SevenNet-0 (machine-learned potential) predicts that AgCu5Zn4 (P4/mmm) has a C44 of 39.40 GPa and a Poisson's ratio (Hill) of 0.443.
EAM (force field) gives MgFe2 (P63/mmc) a C44 of 54.45 GPa, a Poisson's ratio (Hill) of 0.305, a polycrystalline P-wave velocity of 6.374 km s⁻¹, a polycrystalline shear wave velocity of 3.375 km s⁻¹ and a θD from elastic constants of 453.0 K.
SevenNet-l3i5 (machine-learned potential) gives FeCoPt (P-6m2) a C44 of 54.24 GPa, a Poisson's ratio (Hill) of 0.366, a polycrystalline P-wave velocity of 5.753 km s⁻¹, a polycrystalline shear wave velocity of 2.646 km s⁻¹ and a θD from elastic constants of 380.7 K.
PET-OMat-S (machine-learned potential) predicts that LaNiCu2 (P63/mmc) has a C44 of 15.61 GPa and a Poisson's ratio (Hill) of 0.379.
SevenNet-l3i5 (machine-learned potential) predicts that AcZnPO (P4/nmm) has a C44 of 26.33 GPa, a Poisson's ratio (Hill) of 0.343, a polycrystalline P-wave velocity of 4.340 km s⁻¹, a polycrystalline shear wave velocity of 2.120 km s⁻¹ and a θD from elastic constants of 268.5 K.
SevenNet-0 (machine-learned potential) predicts that Ca4La2As3O2 (I4/mmm) has a C44 of 16.24 GPa, a Poisson's ratio (Hill) of 0.335, a polycrystalline P-wave velocity of 4.462 km s⁻¹, a polycrystalline shear wave velocity of 2.224 km s⁻¹ and a θD from elastic constants of 259.1 K.
SevenNet-l3i5+D3(BJ) (machine-learned potential) predicts that AgHg3SbO6 (R-3c) has a C44 of 20.01 GPa, a Poisson's ratio (Hill) of 0.323, a polycrystalline P-wave velocity of 3.016 km s⁻¹, a polycrystalline shear wave velocity of 1.542 km s⁻¹ and a θD from elastic constants of 206.4 K.
EAM (force field) gives Mo2Al (P-3m1) a C44 of 49.22 GPa, a Poisson's ratio (Hill) of 0.322, a polycrystalline P-wave velocity of 5.552 km s⁻¹, a polycrystalline shear wave velocity of 2.846 km s⁻¹ and a θD from elastic constants of 371.2 K.
MACE-MPA-0 (machine-learned potential) gives tetragonal LaVO4 a C44 of 35.26 GPa, a Poisson's ratio (Hill) of 0.357, a polycrystalline P-wave velocity of 5.815 km s⁻¹, a polycrystalline shear wave velocity of 2.743 km s⁻¹ and a θD from elastic constants of 367.8 K.
MACE-MPA-0+D3(BJ) (machine-learned potential) gives In6GaP3As4 (R3m) a C44 of 20.56 GPa, a Poisson's ratio (Hill) of 0.334 and a theoretical Vickers hardness (Hv, empirical model) of 3.618 GPa.
SevenNet-l3i5 (machine-learned potential) gives CoCuSnBi (P3m1) a C44 of 38.04 GPa, a Poisson's ratio (Hill) of 0.402, a polycrystalline P-wave velocity of 3.470 km s⁻¹, a polycrystalline shear wave velocity of 1.405 km s⁻¹ and a θD from elastic constants of 176.9 K.
MEAM (force field) gives Co3Cu5 (R-3m) a C44 of 50.27 GPa, a Poisson's ratio (Hill) of 0.346, a polycrystalline P-wave velocity of 5.463 km s⁻¹, a polycrystalline shear wave velocity of 2.653 km s⁻¹ and a θD from elastic constants of 391.6 K.
PET-OMat-S (machine-learned potential) predicts that SrCd6Zn4 (P-6m2) has a C44 of 14.71 GPa, a Poisson's ratio (Hill) of 0.352, a polycrystalline P-wave velocity of 3.080 km s⁻¹, a polycrystalline shear wave velocity of 1.472 km s⁻¹ and a θD from elastic constants of 175.8 K.
PBEsol gives Cr4SnS8 (F-43m) a C44 of 30.22 GPa, a largest single-site spin moment (m_max) of 2.657 μ_B, a Poisson's ratio (Hill) of 0.329, a polycrystalline P-wave velocity of 4.897 km s⁻¹, a polycrystalline shear wave velocity of 2.470 km s⁻¹ and a θD from elastic constants of 308.0 K.
PET-OMAD-S (machine-learned potential) predicts that Sc3Si5 (P-62m) has a C44 of 79.27 GPa, a Poisson's ratio (Hill) of 0.201, a polycrystalline P-wave velocity of 7.599 km s⁻¹, a polycrystalline shear wave velocity of 4.648 km s⁻¹ and a θD from elastic constants of 601.7 K.
SevenNet-l3i5 (machine-learned potential) predicts that TiNb2As (I-4) has a C44 of 40.97 GPa, a Poisson's ratio (Hill) of 0.368, a polycrystalline P-wave velocity of 5.237 km s⁻¹, a polycrystalline shear wave velocity of 2.393 km s⁻¹ and a θD from elastic constants of 310.3 K.
PET-MAD-S 1.6 (machine-learned potential) predicts that TaPd8 (I4/mmm) has a C44 of 80.82 GPa, a Poisson's ratio (Hill) of 0.337, a polycrystalline P-wave velocity of 4.456 km s⁻¹, a polycrystalline shear wave velocity of 2.208 km s⁻¹ and a θD from elastic constants of 298.3 K.
EAM (force field) predicts that MoCo5 (P-62m) has a C44 of 46.27 GPa, a Poisson's ratio (Hill) of 0.404, a polycrystalline P-wave velocity of 4.877 km s⁻¹, a polycrystalline shear wave velocity of 1.955 km s⁻¹ and a θD from elastic constants of 289.2 K.
rev-vdW-DF2 predicts that In2ZrBr6 (R-3) has a C44 of 5.36 GPa, a highest zone-center phonon frequency of the computed cell of 217.1 1/cm and a Poisson's ratio (Hill) of 0.403.
MACE-MPA-0 (machine-learned potential) gives Ba2SnTe3 (P-3m1) a C44 of 26.48 GPa, a Poisson's ratio (Hill) of 0.253, a polycrystalline P-wave velocity of 3.236 km s⁻¹, a polycrystalline shear wave velocity of 1.861 km s⁻¹ and a θD from elastic constants of 179.2 K.
SevenNet-l3i5 (machine-learned potential) gives V5WRu4 (P4/mmm) a C44 of 45.49 GPa, a Poisson's ratio (Hill) of 0.413, a polycrystalline P-wave velocity of 5.754 km s⁻¹, a polycrystalline shear wave velocity of 2.212 km s⁻¹ and a θD from elastic constants of 310.8 K.
PET-OMAD-S (machine-learned potential) predicts that stannite Ag2CdGeSe4 has a C44 of 20.02 GPa, a Poisson's ratio (Hill) of 0.377, a polycrystalline P-wave velocity of 3.545 km s⁻¹, a polycrystalline shear wave velocity of 1.577 km s⁻¹ and a θD from elastic constants of 179.6 K.
MACE-MPA-0 (machine-learned potential) predicts that Hf6Nb6Sn3Si (R-3) has a C44 of 69.06 GPa, a highest zone-center phonon frequency of the computed cell of 229.4 1/cm, a formation energy referenced to the R-3 phases of Hf3Nb3Si2 and Hf3Nb3Sn2 of 8.843 meV/atom, a Poisson's ratio (Hill) of 0.275, a polycrystalline P-wave velocity of 4.337 km s⁻¹ and a polycrystalline shear wave velocity of 2.415 km s⁻¹.
MACE-MPA-0 (machine-learned potential) predicts that AgGaSn2 (P4/mmm) has a C44 of 13.87 GPa and a Poisson's ratio (Hill) of 0.405.
MACE-MPA-0 (machine-learned potential) gives TiIr2In (P4/mmm) a C44 of 43.27 GPa, a Poisson's ratio (Hill) of 0.367, a polycrystalline P-wave velocity of 4.317 km s⁻¹, a polycrystalline shear wave velocity of 1.981 km s⁻¹ and a θD from elastic constants of 262.0 K.
HSEsol predicts that NaBC (P-6m2) has a C44 of 50.43 GPa, a Poisson's ratio (Hill) of 0.184, a polycrystalline P-wave velocity of 10.58 km s⁻¹, a polycrystalline shear wave velocity of 6.581 km s⁻¹ and a θD from elastic constants of 1026 K.
Stillinger-Weber (force field) predicts that Zn4STe3 (I-42m) has a C44 of 34.95 GPa, a Poisson's ratio (Hill) of 0.333, a polycrystalline P-wave velocity of 4.626 km s⁻¹, a polycrystalline shear wave velocity of 2.314 km s⁻¹ and a θD from elastic constants of 260.6 K.
SevenNet-l3i5 (machine-learned potential) gives Ta6FeGa2 (P-62m) a C44 of 55.29 GPa, a highest zone-center phonon frequency of the computed cell of 222.8 1/cm, a Poisson's ratio (Hill) of 0.372, a polycrystalline P-wave velocity of 3.983 km s⁻¹, a polycrystalline shear wave velocity of 1.796 km s⁻¹ and a θD from elastic constants of 234.7 K.
EAM (force field) gives Co2PdNi4 (R-3m) a C44 of 60.74 GPa, a Poisson's ratio (Hill) of 0.326, a polycrystalline P-wave velocity of 5.333 km s⁻¹, a polycrystalline shear wave velocity of 2.708 km s⁻¹ and a θD from elastic constants of 398.4 K.
r²SCAN gives Ru4FeIr4 (I4/mmm) (remark: doubtful) a C44 of 234.6 GPa, a Poisson's ratio (Hill) of 0.253, a polycrystalline P-wave velocity of 5.864 km s⁻¹, a polycrystalline shear wave velocity of 3.373 km s⁻¹ and a θD from elastic constants of 466.0 K.
PET-OMat-S (machine-learned potential) gives SrMg5 (P6/mmm) a C44 of 18.35 GPa and a Poisson's ratio (Hill) of 0.245.
MACE-MPA-0 (machine-learned potential) predicts that Sr2AgPdNi8 (P-6m2) has a C44 of 50.64 GPa, a highest zone-center phonon frequency of the computed cell of 247.5 1/cm, a Poisson's ratio (Hill) of 0.303, a polycrystalline P-wave velocity of 4.548 km s⁻¹, a polycrystalline shear wave velocity of 2.418 km s⁻¹ and a θD from elastic constants of 319.6 K.